First-principles data

Al(CH3)ClI adsorbed on Al/Cu-terminated η2-CuAl(001) (axes b < c < a) / rev-vdW-DF2 / Al-Cl bond length within the adsorbate: 2.36 Å / Al-I bond length within the adsorbate: 2.76 Å
In-Ga-Zn oxide (amorphous, 3:2:1 metal atomic ratio), O atom (bonded to 2 In and 1 Ga; 2.69 Å from the defect) at interstitial H (charge +1; as a hydroxyl; nearest metals Ga at 2.5 Å, In at 2.6 Å, Ga at 2.6 Å, In at 2.7 Å and In at 2.8 Å) / r2SCAN (remark: such values missed their lab check; a learned potential made the glass) / quadrupole coupling C_Q of ¹⁷O: 4.80 MHz / field-gradient asymmetry η: 0.47
N dangling bond (backed by three Ga) with added OH near the interface of Si3N4 on the polar faces of GaN, 1.0 Å deep in GaN, interface 2, N-face (000-1) GaN/Si3N4 / HSE06 (remark: one site in one model; shallow levels aren't counted; a lower structure may be missing; a nearby site is lower; a lower state of another sort isn't counted; its depth differs with its charge) / stable charge with the Fermi level at the VBM of GaN: 1 e / stable charge with the Fermi level at the CBM of GaN: 0.00 e
Al3Hf in No. 139, N_i-V_Al, vacancy on the 4d Al site, in a hole beside the vacant site, D022 structure / LAK + defect scattering theory (remark: not checked against measurements) / residual resistivity in the dilute limit (averaged over directions): 25.8 μΩ cm per at.%
amorphous Ga-Zn-O with Ga:Zn = 1:5, O atom (bonded to 4 Zn; 3.16 Å from the defect) at an O vacancy holding two H (charge +2; as one H on metal and a hydroxyl; the missing O was bonded to 4 Zn; nearest metals Zn at 1.9 Å, Zn at 2.0 Å, Zn at 2.4 Å, Zn at 2.7 Å and Zn at 3.5 Å) / r2SCAN (remark: not checked against measurements; a learned potential made the glass; without the cell's charged background, about 0.2 eV higher per unit of positive charge; with the core hole its sign may differ) / initial-state O 1s binding-energy shift (relative to its element's mean in the defect-free film): 0.02 eV / initial-state O 1s binding-energy shift (relative to the same atom without the defect): 0.19 eV
surface reaction AlH(CH3)* → Al(CH3)* + H* on aluminum-terminated D023-ZrAl3(110) / r2SCAN+rVV10//rev-vdW-DF2 (remark: this method puts whole depositions too far uphill) / reaction energy (each species adsorbed separately): 0.00 eV
the reaction Ta(CH3O)5(NH)* → Ta(CH3O)4(NH)* + CH3O* on N-terminated ε-TaN(10-11) / RPBE//rev-vdW-DF2 / activation barrier from the adsorbed reactant: 0.02 eV
HfO4Zr in No. 7, V_O-V_Zr, on the O sublattice with 2 Hf and 2 Zr neighbours, average bond length 2.19 Å, total magnetization 0 μB for q = +2 and 1 μB for q = +1, in a metastable structure at q = +1 / r2SCAN (remark: a lower electronic state was found; one vibration describes it poorly; the carrier changes its orbital on the way; the host also self-traps holes; such barriers missed their lab check, and real ones can be far lower) / classical capture barrier from the configuration-coordinate curves (hole capture at charge +1): 0.70 eV
In-Ga-Zn oxide (amorphous, 1:3:2 metal atomic ratio), O atom (bonded to 1 In, 2 Ga and 1 Zn; 2.39 Å from the defect) at interstitial H (charge -1; as a hydroxyl; nearest metals Ga at 2.4 Å, Ga at 2.7 Å, Ga at 2.7 Å, In at 2.7 Å and In at 2.8 Å) / r2SCAN (remark: not checked against measurements; a learned potential made the glass; metals trap two of the electrons, and in HSE06 such forms are almost never as stable as charge +1; without the cell's charged background, about 0.2 eV higher per unit of positive charge; with the core hole its sign may differ) / initial-state O 1s binding-energy shift (relative to its element's mean in the defect-free film): 0.55 eV / initial-state O 1s binding-energy shift (relative to the same atom without the defect): -0.07 eV
CW in No. 187, point defect Cl_i, Cl on the C site with the host atom pushed off it, p(HCl) = p(H2) = 1 bar, assuming no compound formation / r2SCAN (remark: not checked against measurements; the small cell strains the interstitial, raising its energy) / log10 of the solubility in Cl atoms per host atom (100 °C): -134.2 / log10 of the solubility in Cl atoms per host atom (400 °C): -76.7 / log10 of the solubility in Cl atoms per host atom (800 °C): -49.8
clean (110) surface of tungsten, band of the Mo-Cl stretch of Cl bonded to Mo (one mode per cell) at the reacting site after the step MoO2Cl2 → MoO2Cl* + Cl*, 1.1 nm² supercell / PBEsol (remark: the product may have lower forms) / mean length of the stretching bonds: 2.277 Å
the aqueous reaction H3PO4 + TiF3(NH2) → NH3 + TiF3(OP(O)(OH)2), undissociated molecules at 1 mol/L in pure water, no explicit solvent / LC-ωPBE-D3(BJ)/SMD//B3LYP-D4 (remark: checked against only a few measurements) / Gibbs energy of reaction at 25 °C: -46.3 kJ/mol
Ti–O bond cleavage in Ti(OH)3-OTi(OH)3 (a cluster model of TiO2) by OH⁻ in aqueous solution, 2 additional explicit water molecules, 1 M etchant, hydrolysis / PBE0-D3(BJ)/SMD//B3LYP-D4 (remark: this method missed its lab check; the change with temperature is unreliable; the metal has fewer neighbors than in many solids, so may react far more easily than its film; the metal may hold too few waters; ωB97M-V's barriers on metals are below measured ones; forms with a further bridge, which can be much lower, were left out) / log10 of the Eyring rate per bond in s⁻¹ (80 °C, 1 mol/L of etchant): 6.4
Al2Pt in No. 225, fluorite structure, uniaxial compression along [110], other stress components relaxed / r2SCAN / strain energy (at 0.8% compressive strain): 0.4 meV/atom / strain energy (at 2% compressive strain): 2.5 meV/atom / strain energy (at 4% compressive strain): 8.8 meV/atom / strain energy (at 5% compressive strain): 12.7 meV/atom
reaction of H3O⁺(aq) with the SiO2 model cluster SiF3-OSiH3 that hydrolyzes the Si–O bond, 2 added explicit waters, c(etchant) = 1 mol/L, along the associative path / ωB97M-V/C-PCM//B3LYP-D4 (remark: this method missed its lab check; in ωB97M-V/SMD it lies below a neighboring minimum, so is no barrier from that side; probably too high, as the hydronium must stay beside the bond) / Gibbs energy of the third transition state relative to the separated reactants (Si-O breaks, 25 °C): 69.0 kJ/mol
[Sc(C4H3O6)(H2O)4](aq), distorted capped trigonal prismatic, singlet, ligand bound by 1 alcohol O and 2 carboxyl O, protonated at alcohol O; ligand, in any protonation state: L-tartrate / B3LYP-D4/C-PCM with no outer waters / O-H bond length of the most positive H: 0.971 Å / zero-point energy: 466.3 kJ/mol / coordination number of Sc: 7